Calculated properties

| Formula | Space group | Case | Method | Remark | Mean atomic volume [Å^3/atom] |
|---|---|---|---|---|---|
| HfRu2Cu | P4/mmm | at 4 GPa | r2SCAN meta-GGA | - | 14.3 |
| WC-type RuB | - | at 4.5 GPa | r2SCAN meta-GGA | - | 9.9 |
| Co15AgSn4 | P4/mmm | - | r2SCAN meta-GGA | doubtful | 13.2 |
| Ag2CdGeSe2Te2 | Fmm2 | - | DFT (PBEsol) | - | 28.4 |